Computed values

With DFT (r2SCAN), we obtain for neutral Co on the Mn site (Co(Mn)) in SnCo₂Mn in P4/mmm, tetragonal (32-atom cell, chemical potentials of the pure elements) a formation energy of 0.4 eV.

With PET-OMat-S (machine-learned potential), we obtain for a neutral vacancy on the S sublattice (V(S)) in AuNaS in P6₃/mmc, hexagonal (24-atom cell, chemical potentials of the pure elements) (remark: doubtful: the cell's symmetry or starting geometry may have kept it from a lower structure) a formation energy of 1.7 eV.

Calculations on a neutral Zn interstitial in BaSrZn2 in R3m (28-atom cell, from the pure elements) with optPBE-vdW (remark: doubtful: it includes the strain energy of another functional's geometry) yield a formation energy of -0.2 eV.

With TM, we obtain for a neutral vacancy on the P sublattice (V(P)) (next to 1 Al and 3 Ga) in Al₃Ga₅N₄P₄ in R3m, rhombohedral (48-atom cell, chemical potentials of the pure elements) (remark: doubtful: it includes the strain energy of another functional's geometry) a formation energy of 1.5 eV.

With DFT (r2SCAN), we obtain for neutral Al on the Hf site (Al(Hf)) in AlCu₂Hf in P6₃/mmc, hexagonal (32-atom cell, chemical potentials of the pure elements) a formation energy of 1.4 eV.

With MACE-MPA-0 (machine-learned potential), we obtain for a neutral vacancy on the Cu sublattice (V(Cu)) in ZnCuNiZr in F-43m, cubic (32-atom cell, chemical potentials of the pure elements) a formation energy of 0.1 eV.

Calculations on the neutral Mn self-interstitial (Mnᵢ) in MnCr₂S₄ (manganese thiochromite) in P-1, triclinic (28-atom cell, chemical potentials of the pure elements) with MACE-MPA-0 (machine-learned potential) (remark: doubtful) yield a formation energy of 0.2 eV.

Calculations on a neutral vacancy on the Si sublattice (V(Si)) (site 7 of 8) in SnSi₈C in P1, triclinic (30-atom cell, chemical potentials of the pure elements) with PET-MAD-S 1.6 (machine-learned potential) yield a formation energy of 3.4 eV.